| Compound | Space group | System | experimental value | Method | Remark | Result |
|---|---|---|---|---|---|---|
| AsGaInN | P3m1 | - | - | SevenNet-l3i5 (machine-learned potential) | - | Hill shear modulus 24.33 GPa; modulus of elasticity (Hill average) 65.00 GPa; elastic stiffness constant C<sub>11</sub> 104.6 GPa; elastic stiffness constant C<sub>12</sub> 55.12 GPa; elastic stiffness constant C<sub>13</sub> 36.90 GPa; elastic stiffness constant C<sub>33</sub> 127.3 GPa |
| Cd<sub>2</sub>F<sub>6</sub>Hg | C2/m | - | - | SevenNet-0+D3(BJ) (machine-learned potential) | - | Hill shear modulus 15.45 GPa; modulus of elasticity (Hill average) 43.69 GPa; highest phonon frequency at q = 0 for the cell used in the calculation 349.3 cm^-1; configurational energy (Immm ordering taken as zero) 0.821 meV per atom; Voigt-Reuss-Hill Poisson ratio ν<sub>VRH</sub> 0.414; longitudinal sound velocity v<sub>l</sub> (polycrystalline) 3.826 km/s |
| LuYAl2O6 | P4/mmm | - | - | MACE-MPA-0 (machine-learned potential) | - | Hill shear modulus 136.4 GPa; modulus of elasticity (Hill average) 332.3 GPa; elastic stiffness constant C<sub>11</sub> 365.7 GPa; elastic stiffness constant C<sub>12</sub> 113.0 GPa; elastic stiffness constant C<sub>13</sub> 111.2 GPa; elastic stiffness constant C<sub>33</sub> 368.5 GPa |
| zinc blende HgS | - | in the unit cell of CdS | unstrained HgS (cubic, F-43m): C11 = 81.3 GPa, C12 = 62.2 GPa; unstrained HgS (β, F-43m): C44 = 26.4 GPa (300 K) | PET-OMat-S (machine-learned potential) | - | Hill shear modulus 17.58 GPa; modulus of elasticity (Hill average) 47.91 GPa; elastic stiffness constant C<sub>11</sub> 70.70 GPa; elastic stiffness constant C<sub>12</sub> 51.88 GPa; elastic stiffness constant C<sub>44</sub> 26.69 GPa; Voigt-Reuss-Hill Poisson ratio ν<sub>VRH</sub> 0.363 |
| ReFePdNi5 | P4/mmm | - | - | MACE-MPA-0 (machine-learned potential) | - | Hill shear modulus 90.46 GPa; modulus of elasticity (Hill average) 236.4 GPa; elastic stiffness constant C<sub>11</sub> 281.7 GPa; elastic stiffness constant C<sub>12</sub> 175.0 GPa; elastic stiffness constant C<sub>13</sub> 158.2 GPa; elastic stiffness constant C<sub>33</sub> 288.3 GPa |
| Hf<sub>4</sub>Si<sub>5</sub>Ti<sub>4</sub> | Cmmm | - | - | MACE-MPA-0 (machine-learned potential) | doubtful: it relaxed to a cell whose proportions differ from the given one's by over 8% | Hill shear modulus 20.06 GPa; modulus of elasticity (Hill average) 56.77 GPa |
| Ba<sub>2</sub>O<sub>6</sub>PbSn | P4/mmm | - | - | MACE-MPA-0 (machine-learned potential) | - | Hill shear modulus 65.27 GPa; modulus of elasticity (Hill average) 164.3 GPa; elastic stiffness constant C<sub>11</sub> 214.6 GPa; elastic stiffness constant C<sub>12</sub> 66.40 GPa; elastic stiffness constant C<sub>13</sub> 61.42 GPa; elastic stiffness constant C<sub>33</sub> 212.1 GPa |
| AsGa | - | - | shear modulus = 46.6 GPa, Young's modulus = 120 GPa (zincblende), C11 = 119.04 GPa (β-ZnS type, single crystal, 298 K), C12 = 53.2 GPa, C44 = 59.44 GPa (zincblende, single crystal, 298 K, adiabatic) | LDA | - | Hill shear modulus 45.89 GPa; modulus of elasticity (Hill average) 113.9 GPa; elastic stiffness constant C<sub>11</sub> 116.1 GPa; elastic stiffness constant C<sub>12</sub> 51.98 GPa; elastic stiffness constant C<sub>44</sub> 58.34 GPa |
| CdHg<sub>2</sub>Te<sub>5</sub>Zn<sub>2</sub> | Imm2 | - | - | PET-OMAD-S+D3(BJ) (machine-learned potential) | - | Hill shear modulus 15.13 GPa; modulus of elasticity (Hill average) 41.15 GPa; Voigt-Reuss-Hill Poisson ratio ν<sub>VRH</sub> 0.360; longitudinal sound velocity v<sub>l</sub> (polycrystalline) 3.152 km/s; speed of sound (shear waves, polycrystal) 1.475 km/s; elastic Debye temperature θ<sub>D</sub> 158.0 K |
| beta-MgPd3 | Pm-3m | - | - | EAM (force field) | - | Hill shear modulus 29.68 GPa; modulus of elasticity (Hill average) 82.74 GPa; elastic stiffness constant C<sub>11</sub> 148.0 GPa; elastic stiffness constant C<sub>12</sub> 120.6 GPa; elastic stiffness constant C<sub>44</sub> 49.43 GPa; Voigt-Reuss-Hill Poisson ratio ν<sub>VRH</sub> 0.394 |
| Br<sub>4</sub>RbTl | P2<sub>1</sub>/c | - | - | PET-OMat-S (machine-learned potential) | - | Hill shear modulus 5.11 GPa; modulus of elasticity (Hill average) 13.38 GPa; Voigt-Reuss-Hill Poisson ratio ν<sub>VRH</sub> 0.310; longitudinal sound velocity v<sub>l</sub> (polycrystalline) 2.086 km/s; speed of sound (shear waves, polycrystal) 1.095 km/s; elastic Debye temperature θ<sub>D</sub> 107.0 K |
| GeHfO<sub>4</sub> | P-42<sub>1</sub>m | - | - | SevenNet-0 (machine-learned potential) | - | Hill shear modulus 100.2 GPa; modulus of elasticity (Hill average) 257.1 GPa; elastic stiffness constant C<sub>11</sub> 255.6 GPa; elastic stiffness constant C<sub>12</sub> 150.4 GPa; elastic stiffness constant C<sub>13</sub> 144.9 GPa; elastic stiffness constant C<sub>33</sub> 426.1 GPa |
| FeH<sub>2</sub>Zr | Cmcm | - | - | MACE-MPA-0 (machine-learned potential) | - | Hill shear modulus 51.80 GPa; modulus of elasticity (Hill average) 140.9 GPa; highest phonon frequency at q = 0 for the cell used in the calculation 1414 cm^-1; Voigt-Reuss-Hill Poisson ratio ν<sub>VRH</sub> 0.360; longitudinal sound velocity v<sub>l</sub> (polycrystalline) 5.875 km/s; speed of sound (shear waves, polycrystal) 2.750 km/s |
| Bi<sub>2</sub>SbScTe<sub>6</sub> | R3m | - | - | PET-MAD-S 1.6+D3(BJ) (machine-learned potential) | - | Hill shear modulus 19.03 GPa; modulus of elasticity (Hill average) 47.39 GPa |
| C<sub>2</sub>SiTa | P3m1 | - | - | PET-MAD-S 1.6 (machine-learned potential) | - | Hill shear modulus 95.01 GPa; modulus of elasticity (Hill average) 247.7 GPa; elastic stiffness constant C<sub>11</sub> 357.0 GPa; elastic stiffness constant C<sub>12</sub> 91.16 GPa; elastic stiffness constant C<sub>13</sub> 161.7 GPa; elastic stiffness constant C<sub>33</sub> 356.6 GPa |
| As<sub>2</sub>In<sub>3</sub>P | P3m1 | - | - | GFN1-xTB (tight binding) | - | Hill shear modulus 15.94 GPa; modulus of elasticity (Hill average) 43.77 GPa; elastic stiffness constant C<sub>11</sub> 81.58 GPa; elastic stiffness constant C<sub>12</sub> 48.18 GPa; elastic stiffness constant C<sub>13</sub> 41.65 GPa; elastic stiffness constant C<sub>33</sub> 91.20 GPa |